First-principles data

According to DFT-LDA, triclinic MgZnIn2Si2N6 [P1, #1] has an enthalpy of mixing ΔH_mix from the Cc end members ZnInSiN3 and MgInSiN3 of 1.478 meV atom⁻¹.